Calculated properties

Compound, Symmetry, System, measured, Method, Result
RuRhAl₂, P4/mmm, "ε_[110] = +2%, uniaxial", -, DFT-PBE, mean transverse strain -0.478 %
zinc-blende ZnS, F-43m, -, "density 4.079 g/cm³ (sphalerite), a = 5.41 Å (cubic, 300 K)", DFT-PBEsol, density 4.213 g/cm³; mean distance to the nearest neighbour 2.319 Å; lattice constant a 5.356 Å; shortest distance from Zn to another atom 2.319 Å
FeCoPtNi, Pmmm, -1% uniaxial strain along [010], -, DFT-PBEsol, volume 12 Å³/atom
In₂GaAlO₆, R3, "ε_[0001] = +1%, uniaxial", -, mBJ, hole mass (harmonic mean over directions) 2.071 m_e